We ran HSE06 on interstitial C in monoclinic HfO2 in P21/c (charge +3, spin 1/2, about C1 symmetry, nucleus: O with 4 Hf at 2.10 to 2.29 Å, 2.44 Å from the atom with the most spin) (remark: this charge is never the stable one) and found that its ¹⁷O principal hyperfine coupling constant (smallest in magnitude) is -15.8 MHz, its ¹⁷O HFC principal value Aii (second largest in magnitude) is -15.8 MHz, its principal component of A(¹⁷O) with the largest absolute value is -35.9 MHz and its core spin-polarisation contribution to A_iso(¹⁷O) is 4.95 MHz.
When a Cr substitutional on Si in α-quartz SiO2 in P3221 (charge -2, spin 2, about C2 symmetry, nucleus: O with 1 Si at 1.55 Å and 1 Cr at 1.97 Å, 1.97 Å from the atom with the most spin, mean of 2 alike) is calculated with HSE06, the ¹⁷O principal hyperfine coupling constant (smallest in magnitude) is 0.72 MHz, the ¹⁷O HFC principal value Aii (second largest in magnitude) is -0.79 MHz, the principal component of A(¹⁷O) with the largest absolute value is -2.63 MHz and the core spin-polarisation contribution to A_iso(¹⁷O) is 0.82 MHz.